Simulation summary

Ag6Al in R-3, (11-20) surface, 3.8 Å film / r2SCAN+SOC (remark: doubtful) / N(E) within ~0.2 eV of E_F: 0.288 states/eV per atom
Mn5Ir in P-62m, Zn-on-Mn substitution (next to 2 Ir and 10 Mn), 1-in-30 replacement / MS-B86bl / N(E) within ~0.4 eV of E_F: 1.191 states/eV per atom
Hf2ZnIn in P4/mmm, (110) surface, 10.7 Å film / HISS / E_vac − E_F: 4.13 eV
NaAgO in Cmme, neutral Ag self-interstitial, 24 atoms/cell / HSE06 / calculated largest gap near E_F: 1.484 eV / calculated E_LUMO − E_HOMO: 0.000 eV